Co2B in I4/mcm, In substituting for Co, 1 in 16 by DFT (r2SCAN) => density of states within about 0.4 eV of the Fermi energy 0.648 states/eV per atom, degree of spin polarisation around EF -59.29 %, total spin magnetic moment of the cell 18.07 μB, largest on-site spin moment 1.586 μB